First-principles data

Formula & Space group & System & Theory & Remark & Result \\
\hline
a-HfO$_2$-coated a-InGa$_3$Zn$_2$O$_8$ & - & O atom (bonded to 2 Ga at 1.87 to 1.89 Å and 1 Ti at 2.12 Å; bonded to the added Ti; 4.1 Å into the amorphous InGa3Zn2O8 from the interface) at Ti on Ga's site with added H (charge +2; 2.7 Å into the amorphous InGa3Zn2O8 from the interface) in a stack & HSE06 ΔSCF & atoms' shifts narrowly missed their lab check; one small model of the interface; includes a wider rearrangement of the stack & O 1s binding energy shift with respect to the same atom without the defect -0.82 eV \\
an extra Ag atom in hydrogenated amorphous carbon (a-C:H) with 36% H & - & Fermi level at mid-gap & HSE06 on r2SCAN geometries & not checked against measurements; the glass is a bond-switching model; charge or spin leaves the guest in some cells; an electronic state is unsure & lowest-energy charge state 0.00 e \\
SiCl$_2$ on Mo$_3$Si(110) with Si termination and an O precoverage of 11.8 per nm² & - & slab area 1.35 × 10⁻¹⁴ cm² per cell & rev-vdW-DF2 & the surface itself rearranges; the layer rearranges into a higher form than its reference, and a lower one may exist; the layer has a lower arrangement that the search missed & net QTAIM charge on the adsorbate 0.08 e; adsorption-induced work function shift Δφ -0.11 eV; highest harmonic wavenumber of the adsorbate 550 cm^-1 \\
HfB$_2$ & P6/mmm, hexagonal & fluorine interstitial (F$_{i}$), most favorable position, F surrounded by 3 Hf and 8 B atoms, supplied by HF decomposition with H$_2$ evolution & r2SCAN & not checked against measurements & E$_{sol}$ (no ZPE) 5.91 eV; ZPE-corrected solution energy 5.89 eV \\
gas-phase dissociative ionization e⁻ + Ti(NH2)2(NMe2) → Ti(NH2)2 + NMe2⁺ (rearranged) + 2 e⁻ & - & - & B2GP-PLYP-D3(BJ)//ωB97X-D3(BJ) & not checked against measurements & thermochemical reaction threshold ΔE(0 K) 9.40 eV \\
clean W(110) & - & band of the skeletal bend at W bonded to S and 10 W (mixed with the skeletal bend at S bonded to C and three W; W-S stretch of S bonded to C and three W; one mode per cell) at the reacting site after the step EtSH → SEt* + H* (EtSH dissociates at a bond to H), computational cell 1.1 nm² in area & r2SCAN+rVV10 & such values missed their lab check in r2SCAN+rVV10; the product may have lower forms & harmonic normal-mode frequency 390 cm^-1; harmonic wavenumber with deuterium substituted for hydrogen 365 cm^-1 \\
amorphous Ga-Zn-O with Ga:Zn = 1:1 & - & Zn atom (bonded to 4 O; 3.28 Å from the defect) at an O vacancy holding one H (charge +1; as H on metal; the missing O was bonded to 2 Ga and 1 Zn; nearest metals Ga at 1.6 Å, Ga at 2.0 Å, Zn at 2.5 Å, Zn at 3.1 Å and Zn at 3.3 Å) & LAK on r2SCAN geometries & such values missed their lab check; a learned potential made the glass & ⁶⁷Zn NQCC (C_Q) -18.3 MHz \\
Ar at the Σ11 (332)[1-10] symmetric tilt grain boundary in bcc Mo & - & most stable interstitial site, one solute atom per 0.93 nm² & r2SCAN & this method missed its lab check & E$_{seg}$ vs. substitutional solute in bulk Mo (E$_{seg}$ < 0: segregation favored) -0.80 eV \\